{"compound": "LiCa2AgBr6", "space_group": "R3, No. 146", "method": "PBEsol+D3(BJ)", "ΔE_f [eV/atom]": -1.94}